Q: What does DD-PBE0 on HSE06 geometries give for technetium at the titanium position (Tc_Ti) in rutile TiO2 in P42/mnm (charge +1, spin 1, about C2 symmetry, nucleus: Ti with 6 O at 1.88 to 2.03 Å, 3.01 Å from the atom with the most spin, mean of 2 alike) (remark: hardly checked against measurements for such a metal)?
A: The isotropic ⁴⁷Ti hyperfine coupling a is -5.04 MHz and the axial ⁴⁷Ti hyperfine coupling b (A∥ = a + 2b) is -0.40 MHz.